Computed values

PET-MAD-S 1.6 (machine-learned potential) gives a (11-20)-oriented wurtzite aluminium arsenide surface in P63mc, no. 186 (6.1 Å thick film) a surface energy of 0.8 J/m2. revPBE+D3(BJ) gives a (010)-oriented columbite-type tin(IV) oxide surface (8.7 Å thick film) (remark: doubtful: it includes the strain energy of another functional's geometry) a surface energy of 1.7 J/m2. GGA-PBE predicts that a (11-20)-oriented rhombohedral AgBiAsI surface in R3m, no. 160 (12.5 Å thick film) (remark: doubtful: the cells may differ in a second way, such as a distortion that only some of them made, so their differences needn't come from the stated change) has a surface energy of 0.1 J/m2. GGA-PBEsol predicts that the (10-10) surface of Nb2CN in R-3m (5.4 Å film) has a surface energy of 2.9 J/m2. GGA-PBE gives a (001)-oriented C54 titanium disilicide surface (10.7 Å thick film) a surface energy of 1.9 J/m2. GGA-PBE gives the (11-20) surface of Au2Ge2Te5 in P-3m1 (6.3 Å film) a surface energy of 0.3 J/m2. GGA-PBE predicts that a (001)-oriented tetragonal sodium orthothiostannate surface in P-421c, no. 114 (7.0 Å thick film) has a surface energy of 0.3 J/m2. GGA-PBE predicts that a (11-20)-oriented trigonal ordered InP0.5Sb0.5 surface in P3m1, no. 156 (8.9 Å thick film) has a surface energy of 0.3 J/m2.